First-principles data

monoclinic CdSn2GeO4 (Cm)
functional: rev-vdW-DF2
mean distance from the Cd site to its 4 nearest neighbours: 2.336 Å